PBE gives ordered Nb0.5Ta0.5Si2 (space group Pmma, No. 51) an average DOS within approximately ±0.4 eV of the Fermi level of 0.388 states/eV per atom.